{"compound": "free-standing ZrO2 slab (parent phase: polar orthorhombic Pca21, orientation: (001), cation layers: 6)", "system": "polar axis c, with 1 × (O replaced by N on the positive face and O replaced by F on the negative face) per 27 Å² cell", "method": "HSE06 on r2SCAN+rVV10 geometries", "remark": "this method missed its lab check; the k-mesh can miss a band edge", "bulk-referenced IP on the positive side of the polarization [eV]": 8.95, "ionisation energy I from bulk E_v at the surface with negative bound charge [eV]": 8.32}
{"compound": "free-standing (001) slab of nonpolar orthorhombic (Pbcn) Hf0.5Zr0.5O2 with 8 cation layers", "system": "indexed on a 5.0 × 5.7 × 5.2 Å cell, Hf and Zr in alternate planes, bare", "method": "r2SCAN+rVV10", "remark": "the same calculation in HSE06 missed its lab check; the k-mesh can miss a band edge", "E_vac − E_VBM(bulk) averaged over both surfaces [eV]": 7.49}
{"compound": "free-standing HfO2 slab (parent phase: polar orthorhombic Pca21, orientation: (111), cation layers: 5)", "system": "polar axis c, with 1 × (O replaced by 2 F) on each face per 45 Å² cell", "method": "one-shot HSE06 on r2SCAN+rVV10 orbitals and geometries", "remark": "not checked against measurements; the k-mesh can miss a band edge", "ionisation energy E_I on the P+ side [eV]": 6.61, "ionization energy of the negative polar surface [eV]": 8.95, "electron affinity χ of the positively poled surface [eV]": 2.27, "E_ea (negatively polarised face) [eV]": 4.61, "calculated E_gap (counting any surface states) [eV]": 4.34}